PBE+D2 predicts that trigonal Sn<sub>6</sub>O in P-31c has a density of states within about 0.4 eV of the Fermi level of 0.478 states/eV per atom.
DFT-PBEsol gives tetragonal MnCd<sub>3</sub> in P4/mmm a density of states within about 0.4 eV of the Fermi level of 0.505 states/eV per atom and a largest spin moment on one atom of 3.517 μB.
DFT (LDA) gives hexagonal CaGa<sub>2</sub> in P6<sub>3</sub>/mmc a density of states within about 0.4 eV of the Fermi level of 0.135 states/eV per atom.
DFT-PBEsol predicts that ScHf3Al12 in P4mm (-2% uniaxial strain along [001]) has a density of states within about 0.4 eV of the Fermi level of 0.296 states/eV per atom.
PBE+SOC predicts that orthorhombic K<sub>2</sub>Sr<sub>8</sub>Si<sub>3</sub>S<sub>5</sub> in Fmm2 (at 1 GPa) (remark: doubtful: the average over energy may be far from the value at the Fermi level itself, and can even change the other way) has a density of states within about 0.4 eV of the Fermi level of 0.468 states/eV per atom.
DFT-PBE predicts that monoclinic ordered Si<sub>2.5</sub>Ge<sub>0.5</sub>P<sub>4</sub> in Pm (-1.5% biaxial strain in the (010) plane) has a density of states within about 0.4 eV of the Fermi level of 0.121 states/eV per atom, an energy relative to the unstrained cell of 3.952 meV/atom and a mean in-plane stress, positive in tension of -2.101 GPa.
WC predicts that monoclinic Be<sub>5</sub>Fe<sub>2</sub>Al<sub>4</sub> in C2/m (-3.6% biaxial strain in the (001) plane, other dimensions held) has a density of states within about 0.4 eV of the Fermi level of 0.354 states/eV per atom.
LAK predicts that rhombohedral MoNb<sub>6</sub>N<sub>7</sub> in R-3m has a density of states within about 0.4 eV of the Fermi level of 0.573 states/eV per atom.
DFT-PBEsol predicts that monoclinic ordered Ta<sub>1.6</sub>Nb<sub>0.4</sub>Si in C2/m (remark: doubtful: the cells may differ in a second way, such as a distortion that only some of them made, so their differences needn't come from the stated change) has a density of states within about 0.4 eV of the Fermi level of 0.469 states/eV per atom.
rSCAN gives cubic ZnSb<sub>2</sub> in Pa-3 a density of states within about 0.4 eV of the Fermi level of 0.489 states/eV per atom.
DFT-PBEsol gives monoclinic ordered Sn<sub>0.5</sub>Si<sub>0.5</sub>Ge<sub>4</sub>C in Cm (+1.6% biaxial strain in the (010) plane) a density of states within about 0.4 eV of the Fermi level of 0.113 states/eV per atom, an energy relative to the unstrained cell of 5.510 meV/atom and a mean in-plane stress, positive in tension of 2.808 GPa.
r2SCAN+rVV10 gives hexagonal WNbAlN<sub>3</sub> in P-62m a density of states within about 0.4 eV of the Fermi level of 0.264 states/eV per atom.
DFT-r2SCAN gives tetragonal Ba<sub>2</sub>LaCu<sub>2</sub>TaO<sub>8</sub> in P4/mmm (remark: doubtful) a density of states within about 0.4 eV of the Fermi level of 0.134 states/eV per atom.
DFT-PBE predicts that hexagonal TaNb<sub>5</sub>C<sub>6</sub> in P-6 (on the lattice of TaNb5N6) has a density of states within about 0.4 eV of the Fermi level of 0.572 states/eV per atom.
DFT-PBE gives WAsO5 in Pnma (on the lattice of WPO5) (remark: doubtful) a density of states within about 0.4 eV of the Fermi level of 0.328 states/eV per atom.
DFT (LDA) predicts that TaW4GeSi9 in I4mm has a density of states within about 0.4 eV of the Fermi level of 0.203 states/eV per atom.